DFT results

compound & case & method & remark & energy above the bulk rutile polymorph (P42/mnm) plus free HF at 0 K [meV per cation] & ΔE_bulk of the parent crystal vs. rutile (P42/mnm) [meV per cation] \\
\hline
free-standing brookite TiO2(100) slab with 6 cation layers & hkl in the 9.2 × 5.4 × 5.1 Å cell setting, 1 HF/28 Å² adsorbed on each face & HSE06 on r²SCAN+rVV10 geometries & not checked against measurements; these methods wrongly put other TiO2 phases below rutile & -5.8 & -41.7 \\